Computed values

[DFT-HSE06] scandium sesquisulfide [No. 60]: calculated band gap = 2.29 eV; vs measured: Sc2S3 (Fddd): band gap 2.8 eV
[DFT-HSE06] LaAu2Si2 [No. 69]: calculated band gap = 0.00 eV
[DFT-PBEsol] CdLaZnIn2 [I4mm] (remark: without LO-TO splitting): highest zone-center phonon = 218 cm⁻¹
[r²SCAN+rVV10] MoRu3 [No. 194], lattice parameters set to MoCo3 values: calculated band gap = 0.00 eV
[DFT-PBEsol] ordered LiSn0.5Ge0.5Se1.5S0.5 [No. 8], +1.6% biaxial strain in (100), no Poisson relaxation: energy relative to the unstrained cell = 3.302 meV/atom, mean in-plane stress, positive in tension = 1.400 GPa
[DFT-HSE06] PtCuGa2 [No. 119]: volume = 14.2 Å³ per atom
[DFT-r2SCAN] Zn6S5Te [No. 8], -1% [010] uniaxial strain: lowest optical phonon at the zone centre (negative if imaginary) = 48.25 cm⁻¹
[DFT-PBEsol] CaPtPb2O6 [No. 65], +3% [100] uniaxial strain: lowest optical phonon at the zone centre (negative if imaginary) = 56.54 cm⁻¹
[PET-OMAD-S (machine-learned potential)] Ga4NP2As [No. 25]: formation energy = -0.31 eV per atom
[DFT-PBEsol] Lu2Ni2Ga [Immm] (remark: without LO-TO splitting): highest zone-center phonon = 235 cm⁻¹
[DFT (LDA)] BaSr2O3 [No. 164] (remark: doubtful): hole mass (harmonic mean over directions) = 1.091 m_e
[vdW-DF-cx] NiHf [No. 11] (remark: without LO-TO splitting): highest zone-center phonon = 235 cm⁻¹
[r²SCAN+D4] La4O4TeS [No. 65]: volume = 21.0 Å³ per atom
[DFT-r2SCAN] Al2SSe2 [Cc], -1% biaxial strain in the (010) plane: lattice constant a = 11.54 Å, lattice constant b = 6.681 Å, lattice constant c = 7.288 Å, density = 3.373 g/cm³, mean distance to the nearest neighbour = 2.278 Å, shortest distance from Se to its first shell of neighbours = 2.415 Å
[PET-OMat-S (machine-learned potential)] TiCoAl5 [No. 123]: lowest optical phonon at the zone centre (negative if imaginary) = 176.4 cm⁻¹
[DFT-PBEsol] strontium aluminum niobate [No. 123] (remark: doubtful): hole mass (harmonic mean over directions) = 1.219 m_e
[BEEF-vdW] elemental gallium [No. 166]: density of states within about 0.4 eV of the Fermi level = 0.359 states/eV per atom
[DFT-r2SCAN] Hf2TaAu [No. 123] (remark: doubtful): resistivity times mean free path, ρλ (mean over directions) = 10.20 10⁻¹⁶ Ω m², resistivity times mean free path, ρλ (in the basal plane) = 8.683 10⁻¹⁶ Ω m²
[DFT-PBEsol] Pd2In3 [No. 164], +2.4% [0001] uniaxial strain: calculated band gap = 0.00 eV
[DFT (LDA)] V2Sn [No. 139], under 6 GPa pressure: volume = 14.5 Å³ per atom
[LDA (VWN)] titanium(IV) sulfide [No. 186], (0001) plane strained biaxially by +2.4% (remark: doubtful: the gap is so narrow that the bands may be crossed or inverted): calculated smallest direct gap = 0.327 eV
[DFT-r2SCAN] SnHg4Se2Te3 [No. 8] (remark: without LO-TO splitting): highest zone-center phonon = 176 cm⁻¹
[DFT-HSE06] MgRuCuSi [No. 216]: density of states within about 0.2 eV of the Fermi level = 0.334 states/eV per atom, mean Fermi velocity = 8.181 10⁵ m/s
[DFT-PBEsol] BaMg2O3 [No. 164]: static dielectric constant = 27.3
[M06-SX] Cd3Hg3S2Se4 [No. 1]: energy of mixing from Cd3SSe2 and Hg3SSe2 in the Cc structure = -5.182 meV/atom
[DFT-PBEsol] LaAg2InO4 [No. 164]: formation energy = -1.54 eV per atom
[MACE-MPA-0 (machine-learned potential)] ordered Ta0.2Nb0.8 [No. 166], lattice parameters set to TaMo4 values: lowest optical phonon at the zone centre (negative if imaginary) = 154.8 cm⁻¹
[DFT-r2SCAN] Li3InAl2Te6 [I-4]: lowest optical phonon at the zone centre (negative if imaginary) = 34.32 cm⁻¹, mean electronic relative permittivity = 5.865, long-wavelength refractive index (mean over directions) = 2.422, birefringence (extraordinary less ordinary index) = 0.073
[DFT (LDA)] AgIn5 [No. 123]: formation energy = 0.00 eV per atom
[SevenNet-0 (machine-learned potential)] ZnPt2In [No. 63]: shear modulus (Hill average) = 11.92 GPa, Young's modulus (Hill average) = 34.80 GPa, Poisson's ratio (Hill average) = 0.460, longitudinal speed of sound in a polycrystal = 3.346 km/s, transverse speed of sound in a polycrystal = 0.912 km/s, elastic Debye temperature = 121.6 K
[M06-2X] ordered Mg0.25Cd0.5Zn0.25S [No. 160]: calculated band gap = 4.94 eV
[DFT-PBEsol] delafossite ScCuO2 [No. 166] (remark: without LO-TO splitting): highest zone-center phonon = 693 cm⁻¹